Simulation summary

1. Sr₃La₃Si₄ in C2, monoclinic, Sr_La× center (site 1 of 2), 30-atom supercell, referenced to the pure elements: r2SCAN+SOC (remark: doubtful: it includes the strain energy of another functional's geometry) E_f 0.78 eV
2. ordered Sn₀.₅Ge₀.₅Se in P3m1, trigonal, V_Ge× center (site 2 of 3), 36-atom supercell, referenced to the pure elements: GGA-PBEsol (remark: doubtful) E_f 0.57 eV
3. In₂GaTe₃ in P3̄m1, trigonal, Te_Ga× center, 24-atom supercell, referenced to the pure elements: GGA-PBEsol (remark: doubtful) E_f 0.81 eV
4. Sr₂Au₂Al in C2/m, monoclinic, Al_Au× center (9-fold site), 30-atom supercell, referenced to the pure elements: vdW-DF-cx (remark: doubtful: it includes the strain energy of another functional's geometry) E_f 0.91 eV